PtAu2Ga2Sn2 (C2/m) was studied in r2SCAN meta-GGA, where its unscreened plasma energy of free electrons equals 6.16 eV, its least unscreened plasma energy over polarisations equals 4.71 eV, its lowest plasmon equals 12.30 eV, its plasmonic quality −ε1/ε2 at 633 nm equals 0.53, its sunlight absorbed by an opaque piece equals 29 % and its daylight through a 10 nm film equals 20 %.
Sc5Ni2Al4 (Pbam) was studied in r2SCAN meta-GGA, where its unscreened plasma energy of free electrons equals 3.09 eV, its least unscreened plasma energy over polarisations equals 1.60 eV, its lowest plasmon equals 14.41 eV, its plasmonic quality −ε1/ε2 at 633 nm equals 0.00, its sunlight absorbed by an opaque piece equals 43 % and its daylight through a 10 nm film equals 24 %.
Within r2SCAN meta-GGA, ordered LaPd3As0.5P0.5 (Pmmn) is found to have a unscreened plasma energy of free electrons of 3.17 eV, a least unscreened plasma energy over polarisations of 3.08 eV, a lowest plasmon of 11.17 eV, a plasmonic quality −ε1/ε2 at 633 nm of 0.02, a sunlight absorbed by an opaque piece of 47 % and a daylight through a 10 nm film of 32 %.
ZrMnFeP2 (I-4m2) was studied in r2SCAN meta-GGA, where its unscreened plasma energy of free electrons equals 3.81 eV, its least unscreened plasma energy over polarisations equals 3.38 eV, its lowest plasmon equals 21.49 eV, its sunlight absorbed by an opaque piece equals 49 %, its daylight through a 10 nm film equals 32 % and its width of hyperbolic range equals 0.00 eV.
Within r2SCAN meta-GGA, Sc3AlN (Cmmm) is found to have a unscreened plasma energy of free electrons of 2.28 eV, a least unscreened plasma energy over polarisations of 1.66 eV, a lowest plasmon of 13.86 eV, a sunlight absorbed by an opaque piece of 52 %, a daylight through a 10 nm film of 26 % and a width of hyperbolic range of 0.00 eV.
Within r2SCAN meta-GGA, ordered YNi2Sn0.5Ge1.5 (P-4m2) is found to have a unscreened plasma energy of free electrons of 4.88 eV, a least unscreened plasma energy over polarisations of 4.62 eV, a lowest plasmon of 15.90 eV, a plasmonic quality −ε1/ε2 at 633 nm of 0.16, a sunlight absorbed by an opaque piece of 43 % and a daylight through a 10 nm film of 37 %.
GdIn3 (Pm-3m) was studied in r2SCAN meta-GGA, where its unscreened plasma energy of free electrons equals 5.50 eV, its lowest plasmon equals 12.24 eV, its plasmonic quality −ε1/ε2 at 633 nm equals 0.67, its sunlight absorbed by an opaque piece equals 30 %, its daylight through a 10 nm film equals 20 % and its mean interband ε2 from 800 to 2500 nm equals 41.
Within r2SCAN meta-GGA, Y2ZrIr2In3 (Amm2) is found to have a unscreened plasma energy of free electrons of 3.65 eV, a least unscreened plasma energy over polarisations of 2.79 eV, a lowest plasmon of 14.01 eV, a plasmonic quality −ε1/ε2 at 633 nm of 0.09, a sunlight absorbed by an opaque piece of 38 % and a daylight through a 10 nm film of 24 %.
Within r2SCAN meta-GGA, Pd6PtBi (P4/mmm) is found to have a unscreened plasma energy of free electrons of 3.94 eV, a plasmonic quality −ε1/ε2 at 633 nm of 0.39, a sunlight absorbed by an opaque piece of 33 %, a daylight through a 10 nm film of 22 %, a width of hyperbolic range of 0.00 eV and a mean interband ε2 from 800 to 2500 nm of 61.
MoIrZn (P4mm) was studied in r2SCAN meta-GGA, where its unscreened plasma energy of free electrons equals 5.26 eV, its least unscreened plasma energy over polarisations equals 3.53 eV, its lowest plasmon equals 14.14 eV, its sunlight absorbed by an opaque piece equals 39 %, its daylight through a 10 nm film equals 11 % and its width of hyperbolic range equals 0.00 eV.
Ta3Si (Pnma) was studied in r2SCAN meta-GGA, where its unscreened plasma energy of free electrons equals 2.39 eV, its least unscreened plasma energy over polarisations equals 1.92 eV, its lowest plasmon equals 21.04 eV, its sunlight absorbed by an opaque piece equals 42 %, its daylight through a 10 nm film equals 18 % and its width of hyperbolic range equals 0.00 eV.
Within r2SCAN meta-GGA, Ag3ZnIn2 (C2/c) is found to have a unscreened plasma energy of free electrons of 5.94 eV, a least unscreened plasma energy over polarisations of 5.57 eV, a lowest plasmon of 9.97 eV, a plasmonic quality −ε1/ε2 at 633 nm of 0.82, a sunlight absorbed by an opaque piece of 23 % and a daylight through a 10 nm film of 15 %.
Sr5Cu4 (P63/mcm) was studied in r2SCAN meta-GGA, where its unscreened plasma energy of free electrons equals 2.46 eV, its least unscreened plasma energy over polarisations equals 2.13 eV, its lowest plasmon equals 5.97 eV, its plasmonic quality −ε1/ε2 at 633 nm equals 1.4, its sunlight absorbed by an opaque piece equals 35 % and its daylight through a 10 nm film equals 56 %.
Within r2SCAN meta-GGA, Mg3Rh2In2 (R-3m) is found to have a unscreened plasma energy of free electrons of 5.20 eV, a least unscreened plasma energy over polarisations of 3.61 eV, a lowest plasmon of 12.82 eV, a plasmonic quality −ε1/ε2 at 633 nm of 0.08, a sunlight absorbed by an opaque piece of 41 % and a daylight through a 10 nm film of 34 %.
SrSnS2F (P4/nmm) was studied in r2SCAN meta-GGA, where its unscreened plasma energy of free electrons equals 3.53 eV, its least unscreened plasma energy over polarisations equals 0.08 eV, its lowest plasmon equals 1.45 eV, its interband onset equals 1.52 eV, its width of clear window above plasmon equals 0.06 eV and its sunlight absorbed by an opaque piece equals 65 %.
Within r2SCAN meta-GGA, Y2Ni3AuGe4 (P-4m2) is found to have a unscreened plasma energy of free electrons of 4.92 eV, a least unscreened plasma energy over polarisations of 4.22 eV, a lowest plasmon of 16.40 eV, a plasmonic quality −ε1/ε2 at 633 nm of 0.14, a sunlight absorbed by an opaque piece of 43 % and a daylight through a 10 nm film of 33 %.
CaAu2Sb (Fm-3m) was studied in r2SCAN meta-GGA, where its unscreened plasma energy of free electrons equals 6.40 eV, its lowest plasmon equals 12.32 eV, its plasmonic quality −ε1/ε2 at 633 nm equals 0.99, its sunlight absorbed by an opaque piece equals 31 %, its daylight through a 10 nm film equals 35 % and its mean interband ε2 from 800 to 2500 nm equals 29.
Within r2SCAN meta-GGA, Sr2Pd6SnP (R-3m) is found to have a unscreened plasma energy of free electrons of 3.02 eV, a least unscreened plasma energy over polarisations of 2.45 eV, a lowest plasmon of 10.25 eV, a sunlight absorbed by an opaque piece of 47 %, a daylight through a 10 nm film of 31 % and a width of hyperbolic range of 0.00 eV.
Within r2SCAN+rVV10, Ca2La4As3N2 (I4/mmm) is found to have a unscreened plasma energy of free electrons of 2.04 eV, a least unscreened plasma energy over polarisations of 0.42 eV, a lowest plasmon of 0.82 eV, a width of clear window above plasmon of 0.62 eV, a sunlight absorbed by an opaque piece of 69 % and a daylight through a 10 nm film of 53 %.
Within r2SCAN meta-GGA, V3Mo2Fe (P4/mmm) is found to have a unscreened plasma energy of free electrons of 4.48 eV, a least unscreened plasma energy over polarisations of 2.80 eV, a lowest plasmon of 11.99 eV, a plasmonic quality −ε1/ε2 at 633 nm of 0.05, a sunlight absorbed by an opaque piece of 35 % and a daylight through a 10 nm film of 15 %.
Within r2SCAN meta-GGA, Au8In2Sb (C2/m) is found to have a unscreened plasma energy of free electrons of 5.00 eV, a least unscreened plasma energy over polarisations of 4.82 eV, a plasmonic quality −ε1/ε2 at 633 nm of 0.78, a sunlight absorbed by an opaque piece of 27 %, a daylight through a 10 nm film of 21 % and a width of hyperbolic range of 0.00 eV.
Within r2SCAN meta-GGA, Ni2RuPtAl4 (R-3m) is found to have a unscreened plasma energy of free electrons of 5.14 eV, a least unscreened plasma energy over polarisations of 4.77 eV, a lowest plasmon of 20.28 eV, a plasmonic quality −ε1/ε2 at 633 nm of 0.56, a sunlight absorbed by an opaque piece of 38 % and a daylight through a 10 nm film of 41 %.
Within r2SCAN+rVV10, La6SbP2S3 (C2/m) is found to have a unscreened plasma energy of free electrons of 3.50 eV, a least unscreened plasma energy over polarisations of 3.15 eV, a lowest plasmon of 1.47 eV, a width of clear window above plasmon of 0.31 eV, a sunlight absorbed by an opaque piece of 59 % and a daylight through a 10 nm film of 62 %.
Within r2SCAN meta-GGA, Sc4InC2Bi (P-6m2) is found to have a unscreened plasma energy of free electrons of 4.13 eV, a least unscreened plasma energy over polarisations of 0.49 eV, a lowest plasmon of 13.19 eV, a sunlight absorbed by an opaque piece of 47 %, a daylight through a 10 nm film of 37 % and a width of hyperbolic range of 0.30 eV.
Within r2SCAN meta-GGA, RhPdZn6 (Fmmm) is found to have a unscreened plasma energy of free electrons of 6.28 eV, a least unscreened plasma energy over polarisations of 5.76 eV, a lowest plasmon of 13.38 eV, a plasmonic quality −ε1/ε2 at 633 nm of 0.99, a sunlight absorbed by an opaque piece of 27 % and a daylight through a 10 nm film of 31 %.
SrAg3In9 (C2/m) was studied in r2SCAN meta-GGA, where its unscreened plasma energy of free electrons equals 5.70 eV, its least unscreened plasma energy over polarisations equals 4.85 eV, its lowest plasmon equals 10.75 eV, its plasmonic quality −ε1/ε2 at 633 nm equals 1.1, its sunlight absorbed by an opaque piece equals 19 % and its daylight through a 10 nm film equals 15 %.
La4MgAg5 (P4/mmm) was studied in r2SCAN meta-GGA, where its unscreened plasma energy of free electrons equals 4.24 eV, its least unscreened plasma energy over polarisations equals 3.61 eV, its lowest plasmon equals 10.36 eV, its plasmonic quality −ε1/ε2 at 633 nm equals 0.49, its sunlight absorbed by an opaque piece equals 37 % and its daylight through a 10 nm film equals 33 %.
Within r2SCAN meta-GGA, KPd2P2 (C2/m) is found to have a unscreened plasma energy of free electrons of 3.46 eV, a least unscreened plasma energy over polarisations of 0.51 eV, a lowest plasmon of 13.86 eV, an interband onset of 0.69 eV, a sunlight absorbed by an opaque piece of 63 % and a daylight through a 10 nm film of 34 %.
Mg3PtIn3Ge2 (P-62m) was studied in r2SCAN meta-GGA, where its unscreened plasma energy of free electrons equals 4.01 eV, its least unscreened plasma energy over polarisations equals 3.25 eV, its lowest plasmon equals 13.73 eV, its sunlight absorbed by an opaque piece equals 39 %, its daylight through a 10 nm film equals 13 % and its width of hyperbolic range equals 0.18 eV.
Cr3Si-type Mo3Os was studied in r2SCAN meta-GGA, where its unscreened plasma energy of free electrons equals 5.11 eV, its lowest plasmon equals 11.27 eV, its plasmonic quality −ε1/ε2 at 633 nm equals 0.31, its sunlight absorbed by an opaque piece equals 28 %, its daylight through a 10 nm film equals 12 % and its mean interband ε2 from 800 to 2500 nm equals 87.
Within r2SCAN meta-GGA, ordered Hf1.5Ti0.5Rh (P4mm) is found to have a unscreened plasma energy of free electrons of 4.01 eV, a least unscreened plasma energy over polarisations of 3.42 eV, a lowest plasmon of 15.23 eV, a sunlight absorbed by an opaque piece of 42 %, a daylight through a 10 nm film of 18 % and a width of hyperbolic range of 0.00 eV.
MgNi5As3 (Cmcm) was studied in r2SCAN meta-GGA, where its unscreened plasma energy of free electrons equals 2.53 eV, its least unscreened plasma energy over polarisations equals 2.35 eV, its lowest plasmon equals 18.23 eV, its plasmonic quality −ε1/ε2 at 633 nm equals 0.32, its sunlight absorbed by an opaque piece equals 42 % and its daylight through a 10 nm film equals 32 %.